TaRu16Si15 (Fm-3m), (110) surface
functional: PET-MAD, on structures that it relaxed and DFT didn't
remark: on the RuSi side of (110), next to Ru
activation energy for H2* dissociation (ML potential energies and geometries): 0.10 eV
transition-state energy ETS for dissociative adsorption of H2 (ML force field for both relaxation and energies): -0.39 eV
E_ads(dissociated H2, adjacent fragments, MLIP//MLIP): -0.41 eV